Computed values

Formula  Case  Theory  Remark  W 4f7/2 core-level binding energy (CLBE, Fermi-level reference, aligned to one measured peak) [eV]  XPS chemical shift of W 4f7/2 from the substrate component [eV]
pristine W(110)  surface W atom (bonded to H and 10 W, and to 2 C and Ru of the adsorbate; 0.3 Å above the adsorbate-free surface's top heavy atom) beside intact adsorbed RuCpEt(CO)2, coverage 0.88 per nm²  RPBE ΔSCF on r2SCAN+rVV10 geometries  its lab check passed, but had no case like this  31.67  0.28